Computed values

formula  space group  functional  bulk elastic modulus [GPa]
hexagonal IrMn₆Pt  P6̄m2, hexagonal  PET-OMat-S (machine-learned potential)  183
rhombohedral Ga₂InN₅Sc₂  R3m, rhombohedral  PET-OMat-S (machine-learned potential)  188